{"compound": "Te–Ga in Si (thickness 2 µm, doping 5E15 cm-3)", "method": "VASP (PBE, one k-point)", "E_t − E_v of the first level [eV]": 0.836, "energy of the last level below the conduction-band edge [eV]": 0.318, "log10 dark current [A/cm²]": -20.0}
{"compound": "O in 3 µm of silicon, doped to 3e14 cm⁻³", "method": "VASP (PBE, full mesh)", "E_t − E_v of the first level [eV]": 0.900, "energy of the last level below the conduction-band edge [eV]": 0.254, "log10 dark current [A/cm²]": -19.5}
{"compound": "Te–Sn in Si (thickness 2 µm, doping 1E15 cm-3)", "method": "VASP (PBE, one k-point)", "E_t − E_v of the first level [eV]": 0.473, "energy of the last level below the conduction-band edge [eV]": 0.443, "log10 dark current [A/cm²]": -15.3}